With r2SCAN with a full core hole, we obtain for an O atom (of a hydroxyl; neighbours Zn at 1.96 Å (which has 4 O), In at 2.20 Å (6 O), In at 2.63 Å (6 O); H at 0.997 Å; 1.0 Å from the defect) at interstitial H (charge +1; as a hydroxyl; nearest metals Zn at 2.4 Å, In at 2.5 Å, In at 2.8 Å, In at 3.0 Å and In at 3.1 Å) in amorphous phase of In-Ga-Zn-O with 5:1:3 cation stoichiometry (broadened by 1 eV, energy scale aligned to the experimental peak of ZnO) (remark: not checked against measurements; a learned potential made the glass) a σ_abs at the only O K-edge peak of 1.32 Mb.
With LAK with a full core hole on r2SCAN geometries, we obtain for an O atom (neighbours Ga at 1.89 Å (which has 4 O), Zn at 1.95 Å (4 O), In at 2.30 Å (6 O), In at 2.50 Å (5 O); 3.98 Å from the defect) at an O vacancy (charge +2; the missing O was bonded to 3 In and 1 Zn; nearest metals In at 2.1 Å, Zn at 2.2 Å, In at 2.4 Å, In at 2.9 Å and Ga at 3.0 Å) in a-InGaZnO₄ (broadened by 1 eV, energy scale aligned to the experimental peak of ZnO) (remark: not checked against measurements; a learned potential made the glass) a maximum cross-section σ_max of the 1st of 3 O K-edge absorption peaks of 0.94 Mb, a σ_abs at O K-edge peak 2 of 3 of 0.73 Mb and an oxygen K-edge X-ray absorption cross section at peak 3 of 3 of 0.64 Mb.